First-principles data

Within TASK, an As vacancy in the interfacial region between Al2O3 and the Ga-terminated GaAs(001) substrate (interface 1 (Al2O3 on the upper cation-terminated (001) face of GaAs), 7.6 Å into GaAs, bonded to 4 Ga) (remark: one site in one model; the defect moves or rebonds away from this site; not converged with the cell's size; the same calculation in HSE06 missed its lab check) is found to have an ε(-1/-3) − E_VBM, GaAs of 0.95 eV.
a •As≡Ga3 dangling bond with an added F, near the interface of HfO2 on GaAs(110) (interface 2: lower (110) face of GaAs abutting HfO2, 1.1 Å into GaAs) was studied in HSE (remark: one site in one model; a lower structure may be missing; the passivant doesn't stay bonded at the defect; the defect moves or rebonds away from this site; its depth differs with its charge; this method missed its lab check), where its ε(-1/-2) − E_VBM, GaAs equals 0.33 eV.